Calculated properties

formula  symmetry  system  method  remark  result
rutile TiO2  P42/mnm  F on O's site next to F on O's site, charge +2, atom: Ti with 5 O at 1.84 to 1.94 Å and 1 F at 2.11 Å, 2.1 Å from the defect  r²SCAN  -  Ti Bader charge q (ground state) 2.34 e; Bader charge difference Δq of Ti (defective minus pristine crystal) 0.00 e
bare TiN(100) surface  -  surface Ti atom (bonded to 5 N, and to Si of the adsorbate; 0.1 Å below the adsorbate-free surface's top heavy atom) beside intact adsorbed Si2Cl6, at a coverage of 0.86/nm²  r2SCAN on r2SCAN+rVV10 geometries  partly dissociated, with a bond stretched by over 18%  ground-state q_Bader(Ti) 1.77 e; q_Bader(Ti) with the core hole (hole charge included) 1.39 e
bare C54-phase TiSi2(001)  -  surface Ti atom (bonded to 7 Si, and to N and Ta of the adsorbate; 0.1 Å above the adsorbate-free surface's top heavy atom) beside reacted Ta(NtBu)(NEt2)3 (split into C12H29N3Ta (on Si and Ti) and C4H10N (on Si and Ti)), at a coverage of 0.64/nm²  r2SCAN on r2SCAN+rVV10 geometries  the thin slab distorts; the surface is metastable, as it has a lower form; other products may be lower  ground-state q_Bader(Ti) 1.29 e; q_Bader(Ti) with the core hole (hole charge included) 0.88 e